PbCdSSe (R3m), (11-20) surface, 4.2 Å film
functional: r²SCAN
ionization energy: 5.51 eV

KI (Pm-3m), (110) surface, 6.1 Å film
functional: PBE+D4
CBM depth below vacuum: 1.99 eV
experimental value: KI (Fm-3m): electron affinity = 1.1 eV